Al6AuTb2Si4 (space group R-3m, no. 166) / r²SCAN / plasma frequency: 4.09 eV / rms Fermi velocity: 7.63 ×10⁵ m/s / resistivity times mean free path: 23.4 ×10⁻¹⁶ Ω m² / lowest plasma frequency: 1.32 eV / highest plasma frequency: 4.92 eV / resistivity times mean free path along best axis: 16.2 ×10⁻¹⁶ Ω m²
Ca3Br5Cl (space group Cmmm) / r2SCAN+rVV10 / electron mass (along c): 0.55 m_e / electron mass (along a): 0.96 m_e / electron mass (along b): 1.5 m_e
RhNiSc4 (space group C2/c, no. 15) / r²SCAN / formation energy: -0.47 eV/atom
Zn5Pt2Ca (space group Immm, no. 71) / r²SCAN / formation energy: -0.51 eV/atom
SnThLi2S4 (space group P2/m, no. 10) / r²SCAN / volume: 22.3 Å³/atom
Hf3PbRb2O8 (space group R3m, no. 160) / r2SCAN shifted to the HSE06 gap / onset of direct absorption at 1 per μm: 4.97 eV / theoretical onset above band gap: 0.05 eV / onset of direct absorption at 10 per μm: 5.17 eV / direct absorption at 589 nm: 0.00 per μm / efficiency of an ideal solar cell 0.5 μm thick by direct absorption: 0.0 %
C7H12Cl6N6O6 (space group C2, no. 5) / r2SCAN+rVV10 / nearest neighbours (H–O): 0.97 Å / nearest neighbours (H–N): 1.02 Å / nearest neighbours (C–O): 1.24 Å / nearest neighbours (C–N): 1.31 Å / nearest neighbours (C–C): 1.57 Å / nearest neighbours (C–Cl): 1.77 Å
Ga4AgSe7 (space group Pmn21, no. 31) / r2SCAN+rVV10 / volume: 26.6 Å³/atom
BaAg2SnTeSe3 (space group P1) / r2SCAN+rVV10 / bulk modulus: 32 GPa
NiHf6Si2 (space group P-62m, no. 189) / r²SCAN / mean Bader basin volume (Hf): 16.7 Å³ / mean Bader basin volume (Ni): 19.6 Å³ / mean Bader basin volume (Si): 23.6 Å³
SnF4 (tin tetrafluoride) (space group Cmmm, no. 65) / r2SCAN+rVV10 / energy above hull: 70 meV/atom / cohesive energy: 4.01 eV/atom / density: 5.13 g/cm³ / formation energy with spin-orbit coupling: -2.598 eV/atom [observed: SnF4 (I4/mmm): cohesive energy 3.69 eV per atom (heats of formation), density 4.78 g/cm³ (292 K), formation enthalpy -1188 kJ/mol, or -2.463 eV/atom (298.15 K)]
PbTlLiF6 (space group P312, no. 149) / r²SCAN / mean Bader charge (Li): 0.92 e / mean Bader charge (Tl): 1.92 e / mean Bader charge (Pb): 1.66 e / mean Bader charge (F): -0.75 e
Ra2GeF8 (space group C2/m) / r²SCAN / volume: 16.3 Å³/atom
Nb4InO5F (space group P4/mmm, no. 123) / r²SCAN / nearest neighbours (Nb–O): 2.08 Å / nearest neighbours (Nb–F): 2.24 Å / nearest neighbours (In–F): 2.95 Å
InScCa (space group Pnma, no. 62) / r²SCAN / electrons per atom (filled shells, Sc 3d): 1.7 / band centre from the Fermi level (filled shells, Sc 3d): -1.20 eV / electrons per atom (filled shells, In 5s): 1.4 / band centre from the Fermi level (filled shells, In 5s): -5.64 eV / electrons per atom (filled shells, In 5p): 3.4 / band centre from the Fermi level (filled shells, In 5p): -1.42 eV
Y3Pd7Ge2 (space group I4/mmm) / r²SCAN / mean Bader basin volume (Y): 14.6 Å³ / mean Bader basin volume (Pd): 20.4 Å³ / mean Bader basin volume (Ge): 17.0 Å³
Al2NiZr (space group Cmcm, no. 63) / r²SCAN / formation energy: -0.67 eV/atom
Zn6AgCo (space group P4/mmm, no. 123) / r²SCAN / nearest neighbours (Co–Zn): 2.64 Å / nearest neighbours (Zn–Zn): 2.64 Å / nearest neighbours (Ag–Zn): 2.65 Å
Mg(OH)F (space group Pnma) / r²SCAN / hole mass (along b): 0.86 m_e / hole mass (along c): 4.7 m_e
PbMnO3 (lead manganite) (space group C2/c, no. 15) / HSE06 / theoretical band gap: 2.20 eV
Pt4Ti3As4 (space group I-42m, no. 121) / r²SCAN / volume: 18.9 Å³/atom
Bi2OS2 (space group Ibam, no. 72) / r2SCAN+rVV10 / formation energy: -0.71 eV/atom
AuNdAs2 (space group Pnma, no. 62) / r²SCAN / mean interband ε2 from 800 to 2500 nm: 16
Co5La2Si4 (space group Fmmm, no. 69) / r²SCAN / field gradient Vzz (La): 20.5 ×10²¹ V/m² / field gradient's asymmetry (La): 0.33 / quadrupole coupling size (La): 102 MHz / highest NQR line (La): 21.6 MHz / field gradient Vzz (Si): 3.27 ×10²¹ V/m² / field gradient's asymmetry (Si): 0.49
Ga2Pd3Sc2 (space group C2/m, no. 12) / r²SCAN / states at the Fermi level per eV per atom of its element (Sc 3d): 0.80 / states at the Fermi level per eV per atom of its element (Pd 4d): 0.17 / states at the Fermi level per eV per atom of its element (Ga 4s): 0.057 / states at the Fermi level per eV per atom of its element (Ga 4p): 0.38
IrLaC2 (space group Amm2, no. 38) / r²SCAN / electrons per atom (filled shells, La 5d): 1.8 / band centre from the Fermi level (filled shells, La 5d): -3.65 eV / electrons per atom (filled shells, La 4f): 0.2 / band centre from the Fermi level (filled shells, La 4f): -2.25 eV / electrons per atom (filled shells, Ir 5d): 7.7 / band centre from the Fermi level (filled shells, Ir 5d): -3.03 eV
TlRbSiS3 (space group C2/m, no. 12) / r2SCAN+rVV10 / electrons per atom (filled shells, Rb 4p): 6.0 / band centre from the valence band top (filled shells, Rb 4p): -10.22 eV / electrons per atom (filled shells, Tl 6s): 1.9 / band centre from the valence band top (filled shells, Tl 6s): -3.74 eV / electrons per atom (filled shells, Tl 6p): 0.9 / electrons per atom (filled shells, Si 3p): 2.2
Pt10YBa (space group Pmmm, no. 47) / r²SCAN / absorption of a small sphere in water (400 to 700 nm): 15 μm²/μm³ / absorption of a small sphere in water (700 to 1350 nm): 4.1 μm²/μm³
MnNiPt3 (space group Cmcm) / r²SCAN / sizes of spin moments (with spin-orbit coupling, Mn): 3.88 μB / sizes of spin moments (with spin-orbit coupling, Ni): 1.01 μB
In2BaGe2 (space group P-3m1, no. 164) / r²SCAN / interband ε2 (0.5 eV): 7.9 / interband ε2 (0.75 eV): 3.3 / interband ε2 (1 eV): 3.8 / interband ε2 (1.25 eV): 16 / interband ε2 (1.5 eV): 24 / interband ε2 (2 eV): 17
AlPd6Mn (space group P4/mmm, no. 123) / r²SCAN / log moment slope with log volume: 0.37 / hydrostatic bulk modulus: 171 GPa
In2BaO4 (space group Fd-3m, no. 227) / r²SCAN / field gradient's asymmetry (O): 0.00 / quadrupole coupling size (O): 4.21 MHz / highest NQR line (O): 1.26 MHz